DFT results

Formula  Space group  Theory  Result
Fe2P2O7  P21/c  HSE06  theoretical band gap 3.9 eV
Hf3Pd4Si4  Immm  HSE12  volume 16 Å³/atom
Rh5Au  P4/mmm  PBEsol  volume 14 Å³/atom
Ti2Si2O7  C2/m  PBEsol  net magnetic moment 0.2 μB/atom